Simulation summary

Compound & Symmetry & System & Method & Remark & Result \\
\hline
Bi3SbS6 & - & film with its surfaces parallel to the (110) planes, ca. 8 Å thick, in the ordered crystal's own setting, outermost S sites occupied by O & DFT (PBEsol) & - & theoretical Eg^dir 1.132 eV \\
Al3InB2As6 & No. 1 & germanium substituting for boron (site 1 of 2), substitution level 1/4 & MS1 & doubtful: it includes the strain energy of another functional's geometry & substitutional energy -1.02 eV \\
Ag2LaSrGe2 & No. 164 & - & BLYP & - & DOS near EF (about ±0.4 eV) 0.645 states/eV per atom \\
CaPdO3 & Cmcm & neutral Pd-on-Ca antisite, 30-atom cell, from the pure elements & revTPSS & doubtful: it includes the strain energy of another functional's geometry & energy of formation 7.01 eV \\
Ag3AsO4 & P-43n & Ti substituting for As, 1 in 4 & DFT-LDA & - & DOS near EF (about ±0.4 eV) 0.406 states/eV per atom \\
Ba5SSe4 & Immm & P substituting for Se (site 2 of 2), 1 in 20 & HSE06 hybrid DFT & - & theoretical HOMO-LUMO energy gap ΔEHL 1.317 eV; net spin magnetic moment per cell 1 Bohr magnetons; maximum local spin moment 0.714 Bohr magnetons \\
ZrCo2P2 & I4/mmm & - & DFT (PBEsol) & - & net spin moment 0.20 μB/atom \\
(11-20) Rh3Mn2Ge surface & No. 164 & film thickness 8.5 Å & WC & - & DOS near EF (about ±0.2 eV) 0.810 states/eV per atom; DOS spin polarization near EF 24.11 %; maximum local spin moment 4.083 Bohr magnetons \\
SnSrO3 & No. 167 & silver substituting for strontium, 25% Ag doping & r2SCAN+D3(BJ)-ATM & - & net spin magnetic moment per cell 1 Bohr magnetons \\
V2Al & I4/mmm & - & SCAN & - & DOS near EF (about ±0.4 eV) 0.913 states/eV per atom \\
(10-10) AlAu2Zr surface & No. 194 & film thickness 11.5 Å & r2SCAN meta-GGA & - & electron work function 4.04 eV \\
TiTaRu6 & P4/mmm & Pd substituting for Ru (next to 8 Ru and 4 Ti), 1 in 24 & SevenNet-0 (machine-learned potential) & - & substitutional energy -0.41 eV \\
Zn3AsPO8 & No. 1 & - & PBEsol+U & - & bulk modulus 84 GPa \\
rock-salt YS & Fm-3m & (001) surface, 8.2 Å film & r2SCAN+SOC & doubtful & electron work function 2.17 eV \\
Re3MnSr4Si4 & No. 121 & - & HSE06 hybrid DFT & not the ground state & average volume per atom 24.4 Å³ per atom \\
Bi3Y4PS4 & No. 121 & - & DFT (PBEsol) & - & E_f -1.39 eV/atom \\